{"formula": "elementary step CCHC* + * → CHC* + C* on Ru(10-11)", "xc": "rev-vdW-DF2", "remark": "not checked against measurements", "ΔrE for separately adsorbed species [eV]": -0.81}